Compound	Space group	System	Theory	Remark	Result
delta-MoN	P63mc	-	rev-vdW-DF2	-	energy above this structure for a polymorph in space group P63/mmc 0.012 eV/atom
amorphous SiO2 with 4.1 OH per nm²	-	Mo(C6H6)2 adsorbed on a full inhibitor layer of acetic acid (bound by AcOH + OH* → C2H3O2* + H2O; 3.4 per nm²), 1.45 nm² cell, gas at 10 Pa	transition-state theory on r2SCAN+rVV10	not checked against measurements; a structure isn't fully relaxed; one patch of a glass that a learned potential made; the slab has a lower form; with estimated vibrations	log10(θ) at adsorption-desorption equilibrium for the intact molecule, 250 °C, reactions ignored -6.6
cubic GaAs	-	As-site O paired with an interstitial H atom, lowest formation energy configuration for each q	DFT (r2SCAN)	-	P_min (q = 0), lowest principal value of the elastic dipole tensor Pij (P > 0 for expansion) -11.7 eV; intermediate eigenvalue of the elastic dipole tensor in charge state 0 (positive for lattice expansion) -11.7 eV; maximum eigenvalue of the elastic dipole tensor Pij for q = 0 (positive = expansive) 6.6 eV
a 5-atom Rh cluster on monolayer WS2	-	lowest form found, unreacted with the surface	DFT-PBEsol	the same calculation in r2SCAN+rVV10 missed its lab check	island binding energy per atom with respect to well-separated adatoms (> 0 if bound) 0.87 eV; binding energy of one atom to the rest of the adsorbed cluster, relative to an isolated adatom (positive if bound) 1.30 eV; energy per atom relative to the bulk metal 2.23 eV; Eb = (E_slab + n E_atom − E_cluster/slab)/n 4.44 eV; ΔE of fission into supported clusters of size 3 and 2 1.74 eV